- MgBeTe2 in I-42d: r2SCAN crystal density 4.32 g/cm^3, formation energy with respect to competing phases 39 meV/atom, E_coh per atom 3.24 eV/atom
- Sr2(O2)F2 in C2/m: r2SCAN crystal density 4.32 g/cm^3, formation energy with respect to competing phases 9 meV/atom, E_coh per atom 5.00 eV/atom
- θ-aluminum oxide: r2SCAN crystal density 3.62 g/cm^3, formation energy with respect to competing phases 21 meV/atom, E_coh per atom 6.43 eV/atom; vs experimental value: density 3.56 g/cm³ (θ, monoclinic); Al2O3 (phase not stated): cohesive energy 3060 kJ/mol (enthalpy of atomization)
- LaPdCuGa2 in P4/nmm: r2SCAN crystal density 7.81 g/cm^3, formation energy with respect to competing phases 17 meV/atom, E_coh per atom 4.19 eV/atom, density of states at the Fermi level 0.66 per eV per atom
- alpha-aluminium fluoride: r2SCAN crystal density 3.24 g/cm^3, formation energy with respect to competing phases -3833 meV/atom, E_coh per atom 5.43 eV/atom; vs experimental value: density 3.1 g/cm³ (trigonal), cohesive energy 510 kcal/mol (298 K)
- Fe2Ni5Al in I4/mmm: r2SCAN crystal density 8.09 g/cm^3, formation energy with respect to competing phases 23 meV/atom, E_coh per atom 4.76 eV/atom, density of states at the Fermi level 0.60 per eV per atom
- Fe4Ti2O9 in Cc: r²SCAN+U crystal density 4.92 g/cm^3, formation energy with respect to competing phases 27 meV/atom
- NaInSe2 in R-3m: r2SCAN crystal density 5.10 g/cm^3, formation energy with respect to competing phases -45 meV/atom, E_coh per atom 3.14 eV/atom
- Co3O2F4 in P21/c: r²SCAN+U crystal density 4.86 g/cm^3, formation energy with respect to competing phases 76 meV/atom
- SrCuF4 in I4/mcm: r2SCAN crystal density 4.45 g/cm^3, formation energy with respect to competing phases -11 meV/atom, E_coh per atom 4.59 eV/atom
- stannite Cu2BeSnSe4: r2SCAN crystal density 5.51 g/cm^3, formation energy with respect to competing phases 31 meV/atom, E_coh per atom 3.59 eV/atom, density of states at the Fermi level 0.02 per eV per atom
- Y5Ni2As in I4/mcm: r2SCAN crystal density 5.74 g/cm^3, formation energy with respect to competing phases 59 meV/atom, E_coh per atom 4.69 eV/atom, density of states at the Fermi level 0.78 per eV per atom